Calculated properties

With r2SCAN, we obtain for the (101) surface of DyPd2Si2 in I4/mmm, #139 (terminated by Pd over Si and, on the other side, terminated by Dy over Pd) a mean surface excess energy per unit area of 1.67 J m-2 and a mean direction-averaged surface stress (tensile positive) of 0.7 N/m.

Calculations on the (0001) surface of V3GaC2 in P6_3/mmc, #194 (terminated by V over C and, on the other side, terminated by Ga over V) with r2SCAN yield a mean surface excess energy per unit area of 2.40 J m-2 and a mean direction-averaged surface stress (tensile positive) of 0.6 N/m.

Calculations on the (10-11) surface of InTi4N3 in P63/mmc (ending in In over Ti, Ti, N, TiN, In, N, Ti, Ti, Ti (out of TiN), Ti, N, N, N and TiN and, on the other side, ending in Ti over N (out of TiN), In, Ti, Ti, Ti, N, N, TiN, Ti, In, N and Ti) with r2SCAN yield a mean surface excess energy per unit area of 1.88 J m-2 and a mean direction-averaged surface stress (tensile positive) of 3.4 N/m.

With r2SCAN, we obtain for the (111) surface of antiperovskite Co3CuN (terminated by N over Co3Cu and, on the other side, terminated by Co3Cu over N) a mean surface excess energy per unit area of 2.02 J m-2 and a mean direction-averaged surface stress (tensile positive) of 1.9 N/m.